Relaxed structures from a DFT study of CCHCH2CHCCHCH2CO adsorbed on Pt(111)

They can include metastable forms and reference structures, such as a clean host or a free molecule. Learned potentials proposed many of the starting structures, and made any amorphous part.

A slab (C8H7OPt76), relaxed in rev-vdW-DF2 with the first 38 atoms held:
92
Lattice="12.1874 0 0 -6.0937 10.5546 0 0 0 25" pbc="T T F"
Pt 0 0 6
Pt 4.811 0.555 6
Pt 9.622 1.111 6
Pt 2.245 1.667 6
Pt 7.056 2.222 6
Pt -0.321 2.777 6
Pt 4.49 3.333 6
Pt 9.301 3.889 6
Pt 1.924 4.444 6
Pt 6.735 5 6
Pt -0.641 5.555 6
Pt 4.169 6.111 6
Pt -3.207 6.666 6
Pt 1.604 7.222 6
Pt 6.414 7.777 6
Pt -0.962 8.333 6
Pt 3.849 8.888 6
Pt -3.528 9.444 6
Pt 1.283 9.999 6
Pt 3.207 0.37 8.283
Pt 8.018 0.926 8.283
Pt 0.641 1.481 8.283
Pt 5.452 2.037 8.283
Pt 10.263 2.592 8.283
Pt 2.886 3.148 8.283
Pt 7.697 3.703 8.283
Pt 0.321 4.259 8.283
Pt 5.132 4.814 8.283
Pt -2.245 5.37 8.283
Pt 2.566 5.925 8.283
Pt 7.377 6.481 8.283
Pt 0 7.036 8.283
Pt 4.811 7.592 8.283
Pt -2.566 8.147 8.283
Pt 2.245 8.703 8.283
Pt -5.132 9.258 8.283
Pt -0.321 9.814 8.283
Pt 4.49 10.369 8.283
Pt 6.422 0.733 10.509
Pt 11.235 1.289 10.528
Pt 8.647 2.406 10.53
Pt -1.294 4.063 10.528
Pt -1.613 6.825 10.519
Pt 0.64 8.496 10.516
Pt 5.458 9.068 10.531
Pt -1.943 9.61 10.545
Pt 2.89 10.171 10.522
Pt 1.635 0.201 10.608
Pt 3.862 1.87 10.601
Pt 1.305 2.953 10.571
Pt 6.052 3.51 10.639
Pt 3.545 4.606 10.601
Pt 8.299 5.172 10.56
Pt 0.979 5.703 10.562
Pt 5.782 6.276 10.558
Pt 3.227 7.372 10.574
Pt -4.162 7.99 10.565
Pt 4.888 0.438 12.744
Pt 9.626 1.109 12.828
Pt 7.122 2.151 12.836
Pt -0.367 2.776 12.812
Pt 9.309 3.866 12.841
Pt -0.671 5.545 12.84
Pt -3.186 6.654 12.822
Pt 1.554 7.254 12.836
Pt 6.433 7.8 12.801
Pt -0.952 8.268 12.821
Pt 3.83 8.947 12.836
Pt 1.3 9.964 12.829
Pt 6.04 10.537 12.837
Pt 2.155 1.576 12.921
Pt 1.854 4.509 12.913
Pt 4.089 6.251 12.876
Pt 6.835 5.006 12.951
Pt 4.527 3.141 13.126
Pt -3.507 9.402 13.061
C 5.177 4.809 13.997
C 3.078 2.836 14.54
C 2.383 4.085 14.898
C 4.475 5.612 14.925
C 2.56 1.577 15.018
C -3.358 9.614 15.048
H 4.396 0.423 15.077
C 3.366 0.387 15.491
H 1.447 3.907 15.455
H 5.036 6.391 15.454
H 1.619 1.679 15.579
C 3.214 5.147 15.615
H 2.576 6.023 15.812
O -3.739 8.774 15.816
H 3.425 0.382 16.594
H 3.497 4.74 16.61

A slab (C8H7OPt76), relaxed in rev-vdW-DF2 with the first 38 atoms held:
92
Lattice="12.1874 0 0 -6.0937 10.5546 0 0 0 25" pbc="T T F"
Pt 0 0 6
Pt 4.811 0.555 6
Pt 9.622 1.111 6
Pt 2.245 1.667 6
Pt 7.056 2.222 6
Pt -0.321 2.777 6
Pt 4.49 3.333 6
Pt 9.301 3.889 6
Pt 1.924 4.444 6
Pt 6.735 5 6
Pt -0.641 5.555 6
Pt 4.169 6.111 6
Pt -3.207 6.666 6
Pt 1.604 7.222 6
Pt 6.414 7.777 6
Pt -0.962 8.333 6
Pt 3.849 8.888 6
Pt -3.528 9.444 6
Pt 1.283 9.999 6
Pt 3.207 0.37 8.283
Pt 8.018 0.926 8.283
Pt 0.641 1.481 8.283
Pt 5.452 2.037 8.283
Pt 10.263 2.592 8.283
Pt 2.886 3.148 8.283
Pt 7.697 3.703 8.283
Pt 0.321 4.259 8.283
Pt 5.132 4.814 8.283
Pt -2.245 5.37 8.283
Pt 2.566 5.925 8.283
Pt 7.377 6.481 8.283
Pt 0 7.036 8.283
Pt 4.811 7.592 8.283
Pt -2.566 8.147 8.283
Pt 2.245 8.703 8.283
Pt -5.132 9.258 8.283
Pt -0.321 9.814 8.283
Pt 4.49 10.369 8.283
Pt 6.428 0.752 10.531
Pt 11.245 1.277 10.509
Pt 3.87 1.844 10.527
Pt 8.684 2.419 10.532
Pt 1.31 2.96 10.546
Pt -1.264 4.087 10.543
Pt 3.534 4.614 10.547
Pt 0.971 5.75 10.523
Pt 5.801 6.28 10.547
Pt 2.892 10.174 10.518
Pt 1.629 0.144 10.555
Pt 6.14 3.55 10.559
Pt 8.374 5.221 10.637
Pt -1.617 6.847 10.613
Pt 3.184 7.401 10.551
Pt -4.147 7.935 10.598
Pt 0.607 8.515 10.588
Pt 5.468 9.028 10.575
Pt -1.92 9.608 10.576
Pt -0.009 0.042 12.832
Pt 4.855 0.604 12.823
Pt 9.651 1.095 12.826
Pt 2.27 1.65 12.833
Pt 7.098 2.212 12.841
Pt -0.293 2.727 12.809
Pt 4.542 3.304 12.826
Pt 9.371 3.809 12.837
Pt -0.512 5.465 12.847
Pt 4.175 6.107 12.789
Pt 3.792 8.907 12.841
Pt 1.338 10.05 12.837
Pt 2.03 4.368 12.861
Pt 1.628 7.211 12.947
Pt 6.311 7.887 12.881
Pt -0.838 8.431 12.942
Pt -3.557 9.511 12.906
Pt 6.731 4.908 12.957
Pt -3.011 6.584 13.116
C 7.396 6.435 14.001
C 0.655 6.024 14.467
C -2.306 7.871 14.533
O 1.444 5.097 14.866
C 6.829 7.341 14.928
C -3.295 8.901 14.893
C -0.958 7.966 15.033
H -2.847 9.744 15.446
C -0.086 6.822 15.525
H 5.924 7.025 15.46
C -4.551 8.418 15.614
H -0.793 8.88 15.621
H -5.206 9.282 15.807
H -0.694 6.101 16.105
H 0.678 7.225 16.211
H -4.243 8.034 16.611

A slab (C8H7OPt76), relaxed in rev-vdW-DF2 with the first 38 atoms held:
92
Lattice="12.1874 0 0 -6.0937 10.5546 0 0 0 25" pbc="T T F"
Pt 0 0 6
Pt 4.811 0.555 6
Pt 9.622 1.111 6
Pt 2.245 1.667 6
Pt 7.056 2.222 6
Pt -0.321 2.777 6
Pt 4.49 3.333 6
Pt 9.301 3.889 6
Pt 1.924 4.444 6
Pt 6.735 5 6
Pt -0.641 5.555 6
Pt 4.169 6.111 6
Pt -3.207 6.666 6
Pt 1.604 7.222 6
Pt 6.414 7.777 6
Pt -0.962 8.333 6
Pt 3.849 8.888 6
Pt -3.528 9.444 6
Pt 1.283 9.999 6
Pt 3.207 0.37 8.283
Pt 8.018 0.926 8.283
Pt 0.641 1.481 8.283
Pt 5.452 2.037 8.283
Pt 10.263 2.592 8.283
Pt 2.886 3.148 8.283
Pt 7.697 3.703 8.283
Pt 0.321 4.259 8.283
Pt 5.132 4.814 8.283
Pt -2.245 5.37 8.283
Pt 2.566 5.925 8.283
Pt 7.377 6.481 8.283
Pt 0 7.036 8.283
Pt 4.811 7.592 8.283
Pt -2.566 8.147 8.283
Pt 2.245 8.703 8.283
Pt -5.132 9.258 8.283
Pt -0.321 9.814 8.283
Pt 4.49 10.369 8.283
Pt 6.417 0.751 10.53
Pt 11.236 1.284 10.512
Pt 3.86 1.851 10.526
Pt 8.673 2.417 10.529
Pt 1.29 2.955 10.525
Pt 3.539 4.628 10.515
Pt 3.208 7.404 10.517
Pt 2.885 10.175 10.515
Pt 1.628 0.152 10.558
Pt 6.129 3.55 10.565
Pt -1.274 4.092 10.553
Pt 8.366 5.221 10.638
Pt 0.943 5.74 10.557
Pt 5.806 6.283 10.556
Pt -1.618 6.833 10.642
Pt -4.143 7.937 10.596
Pt 0.596 8.51 10.58
Pt 5.475 9.041 10.57
Pt -1.926 9.601 10.584
Pt -0.018 0.065 12.835
Pt 4.837 0.597 12.815
Pt 9.638 1.102 12.824
Pt 2.253 1.697 12.832
Pt 7.069 2.204 12.836
Pt -0.297 2.753 12.814
Pt 4.496 3.32 12.825
Pt 9.335 3.802 12.828
Pt 1.986 4.422 12.811
Pt 4.157 6.101 12.796
Pt 1.666 7.217 12.812
Pt 3.8 8.928 12.835
Pt 1.321 10.032 12.827
Pt 6.295 7.9 12.868
Pt -3.572 9.544 12.908
Pt 6.703 4.903 12.966
Pt -0.534 5.467 12.989
Pt -0.833 8.376 12.963
Pt -3.068 6.601 13.111
C 7.345 6.443 14.008
C -2.392 7.903 14.529
C 6.771 7.358 14.922
C -3.366 8.935 14.901
C -0.519 5.433 14.981
C -1.043 7.962 15.039
H 5.86 7.046 15.445
H -2.916 9.768 15.466
O -0.643 4.425 15.625
C -0.293 6.792 15.629
H 0.795 6.979 15.566
C -4.626 8.447 15.611
H -0.837 8.877 15.615
H -5.292 9.306 15.79
H -4.324 8.073 16.614
H -0.553 6.697 16.7
